Calculated properties

DFT-LDA run on MoCrTe4 (P-6m2), neutral V_Cr, 24-atom simulation cell, with respect to the elemental phases (remark: doubtful: it includes the strain energy of another functional's geometry) finished: formation energy = 1.5 eV
r2SCAN meta-GGA run on InPS4 (I-4), neutral S interstitial, 30-atom cell, from the pure elements (remark: doubtful: it includes the strain energy of another functional's geometry) finished: formation energy = 0.9 eV